First-principles data

r²SCAN+rVV10 predicts that initially clean α-Al2O3(1-102) after 1:2 replacement of oxygen by chlorine (6.6 O nm⁻² replaced) (1.22 nm² cell) (remark: a rebuilt layer, which a real surface needn't reach; from a provisional projection) has a ⟨ICOHP⟩ of Cl–Al bonds, added Cl bound to 1 Al of -6.91 eV and an average Cl–Al ICOBI of added Cl atoms coordinated to 1 Al of 0.81.